We ran PET-OMat-S (machine-learned potential) on AuCd-type NbPt and found that its V/N is 16.6 Å^3/atom.
When Y2GeSb in Cmcm is calculated with PET-OMAD-S (machine-learned potential), the bulk modulus K is 68 GPa.
When the point defect Sn_In in La3RhAg2In3 in P31m (1 in 9) is calculated with WC, the average DOS within approximately ±0.4 eV of the Fermi level is 0.864 states/eV per atom.
When a neutral N interstitial in ZrTi2AgN in P4/mmm (30-atom cell, from the pure elements) is calculated with r2SCAN+D3(BJ)-ATM, the formation enthalpy is -2.86 eV.
We ran r2SCAN+D3(BJ) on a (001) slab of Ra2GeO4 in I4/mmm (6.7 Å film) and found that its IP is 2.82 eV.
When the point defect Cl_Se in NaCl-type MgSe (1 in 27) is calculated with MS-B86bl, the computed largest Eg near the Fermi energy is 2.364 eV and the computed electronic gap between occupied and empty levels is 0.000 eV. In the lab, undoped MgSe (zinc blende, F-43m) shows a band gap of 4.05 eV (300 K).
When Cd3SSe2 in P3m1 is calculated with r2SCAN, the unit-cell edge length a is 4.283 angstrom and the lattice parameter c is 20.96 angstrom.
We ran PBEsol+DMFT on Ta2MoO6 in P4_2/mnm and found that its largest long-lived d-shell local moment in the paramagnetic state is 1.732 Bohr magnetons and its largest instantaneous d-electron local moment is 2.130 Bohr magnetons.
We ran PBEsol+DMFT on ErNi2P2 in I4/mmm and found that its largest long-lived d-shell local moment in the paramagnetic state is 0.031 Bohr magnetons and its largest instantaneous d-electron local moment is 0.962 Bohr magnetons.
We ran PBEsol on a (110) slab of InTaO3 in C2/m (12.5 Å film) and found that its computed energy gap is 1.82 eV.
We ran r2SCAN on a (001) slab of Cs2IrOCl5 in Cmcm (4.3 Å film) and found that its magnetic moment per atom is 0.22 μB/atom.
We ran PBEsol on MgZnS2 in Pmn2_1 and found that its E_f is -1.12 eV per atom.